Within r2SCAN, the strontium rhodium germanide SrRhGe₃ (space group I4mm, No. 107) is found to have an elastic shear modulus of 41.0 GPa, a Young's modulus E of 107 GPa, a Poisson's coefficient ν of 0.30, a ρ_calc of 6.75 g/cm3, a bulk modulus of 89.6 GPa and a Ranganathan–Ostoja-Starzewski anisotropy index of 0.01. the thallium silver cobalt bromide TlAgCo₂Br₆ (space group C2/c, No. 15) was studied in r2SCAN+U+rVV10, where its DOS-weighted average of E − E_VBM over occupied Co 3d states equals -3.93 eV, its Br 4p electron count per atom (filled states) equals 5.5 and its DOS-weighted average of E − E_VBM over occupied Br 4p states equals -2.41 eV. Within r2SCAN, RbSmP4O12 (space group C2/c) is found to have a bulk elastic modulus of 35 GPa. Within r2SCAN+U, the cesium lead nickel fluoride CsPbNiF₆ (space group P312, No. 149) is found to have a basal-plane hole effective mass of 5.2 m₀.